rev-vdW-DF2 run on OH-terminated amorphous SiO2 (4.1 OH nm⁻²), band of the Hf-Cl stretch of Cl bonded to Hf (one mode per cell) at the reacting site before the step (O)2HfCl2* + H2O → (O)2HfCl(OH)* + HCl (earlier: HfCl4 binds at O-H and loses Cl as HCl, then the grafted group loses Cl as HCl to another O-H), 1.5 nm² supercell (remark: not checked against measurements; one small patch, and a learned potential made the glass; less sure, as it couples to atoms that were held) finished: IR band intensity per simulation cell (electric field along the surface normal) = 42 km/mol
r2SCAN molecular dynamics run on InGaAs2, recoiling As atom, CuAu-ordered zinc blende structure, bonded to 2 Ga and 2 In, 144-atom cell at 0 K, kicked along [1 -0.15 -0.7], 42° from pointing at a bonded neighbour, on a line that passes 1.1 Å from the As atom 4.2 Å ahead, one trajectory after a recoil of 15.7 eV finished: distance between the recoiling atom and its original site 6.56 fs into the recoil = 0.41 Å, distance between the recoiling atom and its original site 8.38 fs into the recoil = 0.53 Å, distance between the recoiling atom and its original site 12.11 fs into the recoil = 0.75 Å, distance between the recoiling atom and its original site 18.08 fs into the recoil = 1.08 Å, distance between the recoiling atom and its original site 26.76 fs into the recoil = 1.51 Å, distance between the recoiling atom and its original site 40.39 fs into the recoil = 2.14 Å
HSE06 on r2SCAN geometries run on non-crystalline In-Ga oxide of metal composition In:Ga = 3:1, In atom (neighbours O at 2.12, 2.19, 2.21, 2.22 and 2.41 Å; H at 1.85 Å; nearest metal In at 3.03 Å; 1.85 Å from the defect) at an O vacancy holding one H (charge -1; as H on metal; the missing O was bonded to 3 In and 1 Ga; nearest metals In at 2.1 Å, In at 2.2 Å, Ga at 2.5 Å, In at 2.7 Å and In at 3.6 Å) (remark: such values missed their lab check, which had only other elements; a learned potential made the glass; it may ionize in a larger cell; metals trap two of the electrons, and in HSE06 such forms are almost never as stable as charge +1) finished: ¹¹⁵In C_Q = -80 MHz, ηQ = 0.60
HISS run on hexagonal La2O3, point defect C_O, overall spin moment 0 μB when the defect charge is +4, 1 μB when it is +3, metastable arrangement when it is +4 (remark: one charge is never the lowest (negative U); the host also self-traps holes; such barriers missed their lab check, and real ones can be far lower) finished: hole capture barrier Eb (classical, CCD, initial charge state q = +3) = 0.56 eV, non-radiative hole-capture barrier by Marcus theory, starting from charge state +3 = 0.58 eV
harmonic transition-state theory on RPBE//rev-vdW-DF2 run on reaction Cu(hfac)(cod)* + H* → Cu(cod)* + Hhfac* on Al/Cu-terminated η2-CuAl(001) (axes b < c < a), Hhfac: hexafluoroacetylacetone (enol), cod: 1,5-cyclooctadiene, hfac: hexafluoroacetylacetonate (remark: an adsorbed state has a lower form, perhaps behind a barrier; a lower path, on which other bonds change too, may exist; the path's real top is probably higher; probably too high; only an estimate, as no saddle converged) finished: log10 of the site-normalized forward rate constant in s⁻¹ at unit coverages, 200 °C = -0.9, log10 of the site-normalized forward rate constant in s⁻¹ at unit coverages, 300 °C = 1.8, log10 of the site-normalized forward rate constant in s⁻¹ at unit coverages, 400 °C = 3.6
transition-state theory with Eckart tunneling on r2SCAN-D4//ωB97X-D3(BJ) run on gas-phase reaction MoCl2I2 + HI → MoClI3 + HCl (remark: the same calculation in ωB97M-V missed its lab check on rates; part of the path wasn't followed, so the barrier may be higher) finished: log10 k_HPL at 100 °C (k in cm³/molecule/s) = -19.2, log10 k_HPL at 200 °C (k in cm³/molecule/s) = -18.0, log10 k_HPL at 300 °C (k in cm³/molecule/s) = -17.1, log10 k_HPL at 400 °C (k in cm³/molecule/s) = -16.5
RPBE//rev-vdW-DF2 run on reaction Ir(EtCp)(cod)* + O* → Ir(cyclo[CCH2CH2CHCHCH2CH2CH])(EtCp)* + OH* on Ir(211) precovered with 7.7 O per nm², 1.82 nm² cell, cod: 1,5-cyclooctadiene finished: activation energy Ea (reference: reactants adsorbed separately) = 1.67 eV
r2SCAN with HSE06 band edges run on ceria (CeO2) in Fm-3m, point defect Ar_i, best-case growth conditions for incorporation, μ_Ar = 0 eV with the elemental standard state as zero (remark: a lower state may be missing; the guest may have taken a host atom's site; not checked against measurements) finished: formation energy at the VBM for charge state +2 = 4.62 eV
HSE06-D3(BJ)//r2SCAN+rVV10 run on (110)-oriented silicon in which every top surface atom carries one H atom, etch step (*Si)(*SiH)2Si(NH2) + H2O(g) → (*Si)(*SiH)Si(NH2)(OH) + *SiH2 (H2O breaking the Si-Si chain bond), 1.25 nm² supercell (remark: not checked against measurements) finished: adsorption energy E_ads before reaction (negative = exothermic) = -0.29 eV, E_rxn (product minus isolated reactants) = 0.43 eV, ΔE_rxn (separated reactants → product, best site found) = 0.41 eV
BEEF-vdW on rev-vdW-DF2 geometries run on clean rhenium (0001) surface, ordered monolayer of the amine C12H27N (R-NH2 → RNH2*, R = dodecyl), 3.81 molecules/nm², 1 per cell (remark: not checked against measurements) finished: reaction energy per molecule relative to the uncoated surface and gas-phase molecules (negative = favorable) = -1.39 eV, WF of the uncoated surface = 5.24 eV
PBE0-D3(BJ)//ωB97X-D3(BJ) run on gas-phase reaction Ru(OH)Cl3 + H2O → Ru(OH)2Cl2 + HCl (remark: the same calculation in ωB97M-V missed its lab check on activation energies; the saddle lies below the separated products) finished: ΔH‡(298 K) relative to separated reactants on the singlet surface = -2.3 kJ/mol
HSE06//r2SCAN+rVV10 run on H-terminated Ge(110) (one H per top Ge atom) with 6.6 H per nm² replaced by Br, surface unit cell of 1.36 nm² (remark: r2SCAN+rVV10 missed its lab check on level shifts) finished: highest occupied energy level in the top half of the slab with respect to vacuum = -5.92 eV, LUMO level of the upper half of the slab relative to vacuum = -4.52 eV
HSE06+rVV10 on r2SCAN+rVV10 geometries run on 1T-TiS2 monolayer, free-standing, with one top-side S point vacancy and one Nb atom (remark: not checked against measurements; assumes that the spin changes freely; a lower state that displaces an atom of the sheet isn't counted; a site away from the opening is lower) finished: penetration barrier through the sheet from the most stable site = 1.39 eV
LAK on r2SCAN geometries run on amorphous Ga2O3, O atom (bonded to 3 Ga; 3.60 Å from the defect) at interstitial H (charge -1; as a hydroxyl; nearest metals Ga at 2.5 Å, Ga at 2.5 Å, Ga at 2.7 Å, Ga at 3.2 Å and Ga at 3.2 Å) (remark: such values missed their lab check; a learned potential made the glass; metals trap two of the electrons) finished: ¹⁷O C_Q = 5.82 MHz
PBEsol on HSE06 geometries run on ZB GaAs, vanadium-on-Ga substitution, charge -1, spin 3/2, about C3v symmetry, nucleus: As with 4 Ga at 2.44 to 2.45 Å, 6.08 Å from the atom with the most spin, mean of 3 alike finished: CQ(⁷⁵As) = -6.49 MHz, local spin population from Voronoi analysis = 0.002 electrons
PBEsol (partly with r2SCAN force constants) + T-matrix and Boltzmann transport run on ZnInGaO4 in R3m, point defect Au_In, ordered host, 1×10²⁰ defects per cm³ in charge state 0 (remark: the same calculation in r2SCAN missed its lab check; the real, disordered material conducts heat much less well) finished: average phonon-defect scattering rate at 0.5 THz due to the mass difference only = 0.0093 ns⁻¹, average phonon-defect scattering rate at 1 THz due to the mass difference only = 0.17 ns⁻¹, average phonon-defect scattering rate at 1.5 THz due to the mass difference only = 1.2 ns⁻¹, average phonon-defect scattering rate at 2 THz due to the mass difference only = 20 ns⁻¹, average phonon-defect scattering rate at 3 THz due to the mass difference only = 20 ns⁻¹, average phonon-defect scattering rate at 4 THz due to the mass difference only = 24 ns⁻¹
LAK with a full core hole on r2SCAN geometries run on non-crystalline In-Ga oxide of metal composition In:Ga = 2:1, O atom (neighbours Ga at 1.93 Å (which has 4 O), In at 2.10 Å (6 O), In at 2.17 Å (6 O), In at 2.34 Å (7 O)), melt-quench model no. 4, without defects, 1 eV smearing, energy calibration from the experimental ZnO peak position (remark: such values missed their lab check; a learned potential made the glass) finished: O K-edge absorption threshold (taken at a cross-section of 0.25 Mb) = 532.34 eV, normalized first moment of the O K-edge XAS spectrum over 528–548 eV = 538.57 eV, location of the 1st of 2 maxima in the O K-edge absorption cross-section = 534.0 eV, energy position of oxygen K-edge XANES peak 2 of 2 = 538.2 eV
r2SCAN on HSE06 geometries run on α-Al2O3, (Ga_Al + C_Al) complex, charge 0, spin 1/2, about C1 symmetry, nucleus: O with 1 C at 1.39 Å and 3 Al at 1.96 to 2.17 Å, 1.39 Å from the atom with the most spin (remark: this charge is never the stable one; in a test radical the isotropic part was over 25% off the all-electron value) finished: ¹⁷O Fermi contact term = -21.3 MHz, anisotropic part b of the ¹⁷O hyperfine interaction (A∥ = a_iso + 2b) = -13.7 MHz
r2SCAN run on a-InGaZnO (In:Ga:Zn = 1:1:2), Zn atom (bonded to 4 O; 2.73 Å from the defect) at interstitial H (charge -1; as H on metal; nearest metals Ga at 1.6 Å, In at 2.2 Å, Zn at 2.6 Å, Zn at 2.7 Å and Ga at 3.6 Å) (remark: not checked against measurements; a learned potential made the glass; usually not the lowest form at this charge; includes a lasting rearrangement of the glass; without the cell's charged background, about 0.2 eV higher per unit of positive charge; with the core hole its sign may differ) finished: initial-state Zn 1s core-level binding energy shift relative to the Zn average in the defect-free film = -0.35 eV, change in the atom's initial-state Zn 1s binding energy on introducing the defect = -0.15 eV
PBE0-D3(BJ)//ωB97X-D3(BJ) run on gas-phase adduct of RhCl3F3 with HCl preceding protonolysis to RhCl4F2 and HF, S = 3/2 (remark: not checked against measurements; a ground state's spin is unsure; a species has a lower, rearranged form) finished: ΔH(298 K) relative to separated reactants = -66.3 kJ/mol
rev-vdW-DF2//r2SCAN+rVV10 run on InN (0001) surface, 2×2, In adatoms, otherwise adsorbate-free, neutral As atom on N's site, surface cell area 1.30 nm² (remark: r2SCAN+rVV10 missed its lab check; includes a rearrangement of the surface) finished: energy change on moving the atom from the sixth to the fourth layer = -0.30 eV
r2SCAN run on a-InGaZnO (In:Ga:Zn = 2:3:1), O atom (bonded to 2 In and 1 Ga; 3.03 Å from the defect) at an O vacancy holding one H (charge +1; as H on metal; the missing O was bonded to 1 In and 2 Ga; nearest metals Ga at 1.8 Å, In at 1.9 Å, Ga at 2.8 Å, Ga at 3.3 Å and Ga at 3.4 Å) (remark: not checked against measurements; a learned potential made the glass; without the cell's charged background, about 0.2 eV higher per unit of positive charge; with the core hole its sign may differ) finished: initial-state O 1s core-level binding energy shift relative to the O average in the defect-free film = 0.16 eV, change in the atom's initial-state O 1s binding energy on introducing the defect = 0.09 eV
r2SCAN on HSE06 geometries run on rutile SnO2 in P4_2/mnm, (Sb_Sn + Al_Sn) complex, charge +1, spin 1/2, about C1 symmetry, nucleus: Sn with 6 O at 2.06 to 2.10 Å, 4.85 Å from the atom with the most spin (remark: the isotropic part lacks core polarization) finished: a_iso(¹¹⁹Sn) = 22.7 MHz, axial component b of the tin-119 hyperfine tensor (A∥ = A_iso + 2b) = -0.59 MHz
r2SCAN run on Ni2Al3 in P-3m1, free-standing 0.84 nm diameter [0001] nanowire, 20 atoms per unit cell, composition Al12Ni8, T = 300 K, transport along the wire axis, projected onto atomic spheres finished: ballistic conductance projected onto the under-coordinated atoms, normalised to the total = 81.0 %